{"compound": "hexagonal Nb3SiS6", "space_group": "P6_322, hexagonal", "method": "DFT (r2SCAN)", "real part of the dielectric function at 633 nm": 19, "Im(ε) at 633 nm": 12}
{"compound": "trigonal FrScSe2O8", "space_group": "P-3, trigonal", "method": "DFT (r2SCAN)", "volume per atom [Å^3/atom]": 18.3}
{"compound": "monoclinic Bi3AsSe2", "space_group": "C2/c, monoclinic", "method": "hybrid DFT (HSE06)", "calculated band gap in the presence of spin-orbit coupling [eV]": 0.00}
{"compound": "tetragonal ScCoSr2PO3", "space_group": "P4/nmm, tetragonal", "method": "DFT (r2SCAN)", "magnetic moment per atom [μB/atom]": 0.08}
{"compound": "monoclinic C10H14N4O2", "space_group": "Cc, monoclinic", "method": "r²SCAN+rVV10 shifted to the HSE06 gap", "RI (long-wavelength limit)": 1.72, "electronic dielectric constant": 2.94, "n at 589 nm": 1.75, "birefringence Δn at long wavelengths": 0.049, "double refraction for 589 nm light": 0.058, "Abbe number V_d": 32}
{"compound": "orthorhombic Ca4PNSe", "space_group": "Cmcm, orthorhombic", "method": "r²SCAN shifted to the HSE06 gap", "calculated onset–gap separation (E_onset − E_gap) [eV]": 0.36, "direct absorption edge (α = 10 μm⁻¹) [eV]": 3.04, "α_direct at λ = 589 nm [per μm]": 1.2, "limiting efficiency of a 0.5-micrometre-thick solar cell based on the direct absorption spectrum [%]": 16.0}
{"compound": "ScZrSi2", "space_group": "Amm2", "method": "DFT (r2SCAN)", "ε″ (interband, 3 eV)": 15, "ε″ (interband, 5 eV)": 9.8}
{"compound": "orthorhombic GaBiSr2Te5", "space_group": "Cmc2_1, orthorhombic", "method": "r²SCAN+rVV10", "Te 5s electron count per atom (filled states)": 1.8, "normalized first moment of the occupied Te 5s projected density of states about the VBM [eV]": -10.39, "Te 5p electron count per atom (filled states)": 4.7, "normalized first moment of the occupied Te 5p projected density of states about the VBM [eV]": -1.83}
{"compound": "hexagonal rubidium magnesium chloride", "space_group": "P6_3/mmc, hexagonal", "method": "hybrid DFT (HSE06)", "calculated minimum vertical gap between the valence and conduction bands [eV]": 6.45, "calculated band gap in the presence of spin-orbit coupling [eV]": 6.45}
{"compound": "monoclinic PtPd6Mo2", "space_group": "C2/m, monoclinic", "method": "DFT (r2SCAN)", "D(E_F) [per eV per atom]": 0.88}
{"compound": "tetragonal Mg2Cs3Br7", "space_group": "I4/mmm, tetragonal", "method": "r²SCAN + spin-orbit coupling", "r²SCAN bandgap including SOC [eV]": 3.98}
{"compound": "Fr4KLiGa2F12", "space_group": "R-3m", "method": "DFT (r2SCAN)", "average Bader charge of Fr [e]": 0.94, "average Bader charge of K [e]": 0.90, "average Bader charge of Li [e]": 0.91, "average Bader charge of Ga [e]": 2.17, "average Bader charge of F [e]": -0.83}
{"compound": "tetragonal Ir3MgLa2Ge4", "space_group": "P-4m2, tetragonal", "method": "DFT (r2SCAN)", "volume-normalized absorption cross section of a small nanosphere in water (400–700 nm) [μm²/μm³]": 21, "volume-normalized absorption cross section of a small nanosphere in water (700–1350 nm) [μm²/μm³]": 6.6}
{"compound": "hexagonal Ir3Sc3Ge2Si", "space_group": "P-62m, hexagonal", "method": "DFT (r2SCAN)", "total DOS at the Fermi energy calculated with SOC [per eV per atom]": 0.26}
{"compound": "monoclinic ReTiCa2O6", "space_group": "P2_1/m, monoclinic", "method": "r²SCAN+U", "m_h* (∥ b) [m0]": 2.1, "effective hole mass 14° away from the [10−1] direction [m0]": 3.4, "effective hole mass 15° away from the [101] direction [m0]": 4.3}
{"compound": "orthorhombic Ag8SiS6", "method": "DFT (r2SCAN)", "m_h* along c [m0]": 1.6, "hole eff. mass (a direction) [m0]": 3.5, "m_h* (∥ b) [m0]": 4.0}
{"compound": "monoclinic erbium niobate", "space_group": "C2/c, monoclinic", "method": "DFT (r2SCAN)", "remark": "4f levels left out", "dE_g/dP [meV/GPa]": -3.1, "calculated volume deformation potential of the band gap a_V [eV]": 0.50, "inverse volume compressibility [GPa]": 159}
{"compound": "B2 nickel monoaluminide", "method": "DFT (r2SCAN)", "C11 [GPa]": 234, "C12 [GPa]": 149, "C44 [GPa]": 135, "expt.": "C11 = 204.6 GPa (single crystal), C12 = 135.4 GPa (single crystal), C44 = 116.8 GPa (single crystal)"}
{"compound": "tetragonal Tc2SrF11", "space_group": "I4/mcm, tetragonal", "method": "hybrid DFT (HSE06)", "calculated minimum vertical gap between the valence and conduction bands [eV]": 0.65}
{"compound": "monoclinic Cu2GeTe2", "space_group": "C2/c, monoclinic", "method": "r²SCAN+rVV10", "orbital-resolved DOS at E_F for Cu 3d (eV⁻¹ per Cu atom)": 0.007, "orbital-resolved DOS at E_F for Ge 4s (eV⁻¹ per Ge atom)": 0.00, "orbital-resolved DOS at E_F for Ge 4p (eV⁻¹ per Ge atom)": 0.012, "orbital-resolved DOS at E_F for Te 5s (eV⁻¹ per Te atom)": 0.001, "orbital-resolved DOS at E_F for Te 5p (eV⁻¹ per Te atom)": 0.019}
{"compound": "monoclinic Sn4AgCu", "space_group": "C2/c, monoclinic", "method": "DFT (r2SCAN)", "total DOS at the Fermi energy calculated with SOC [per eV per atom]": 0.38}
{"compound": "monoclinic GaZn2Y8", "space_group": "C2/m, monoclinic", "method": "DFT (r2SCAN)", "magnitude of C_Q(Ga) [MHz]": 10.2, "highest nuclear quadrupole resonance frequency of gallium [MHz]": 5.17}
{"compound": "La2O2(CN2)", "space_group": "P63/mmc", "method": "DFT (r2SCAN)", "hull distance [meV atom⁻¹]": 0.0, "cohesive energy of the solid [eV per atom]": 6.72, "calculated density [g/cm^3]": 4.99}
{"compound": "rhombohedral Au2AgPtLa4", "space_group": "R-3m, rhombohedral", "method": "DFT (r2SCAN)", "La 5d electron count per atom (filled states)": 2.2, "La 5d-band center vs. E_F (occupied states) [eV]": -2.30, "La 4f electron count per atom (filled states)": 0.2, "La 4f-band center vs. E_F (occupied states) [eV]": -2.09, "Pt 5d electron count per atom (filled states)": 8.9, "Pt 5d-band center vs. E_F (occupied states) [eV]": -3.38}